GaB3N2P2, 2D form, +1% in-plane uniaxial strain perpendicular to the shortest lattice vector
functional: hybrid DFT (HSE06)
remark: doubtful
VBM depth below vacuum: 5.76 eV